Calculated properties

## LiNb₁₀O₁₈ in P2₁/c
r²SCAN results
bulk modulus B0: 171 GPa

## MgRhP in P6̄2m
r²SCAN results
bulk modulus B0: 150 GPa

## TlPb2Se3 in P-3m1
r2SCAN+rVV10 results
bulk modulus B0: 49 GPa

## Y₂Be₂SiO₇ in P4̄2₁m
r²SCAN results
bulk modulus B0: 173 GPa

## V₂C in P3̄m1
r²SCAN results
bulk modulus B0: 236 GPa

## Fe2Ga3Si in Fd-3m
r²SCAN results
bulk modulus B0: 114 GPa

## pyrite-type MgSe2 in Pa-3
r²SCAN results
bulk modulus B0: 55 GPa

## Ti₂NbSn in Cmcm
GGA-PBEsol results
bulk modulus B0: 139 GPa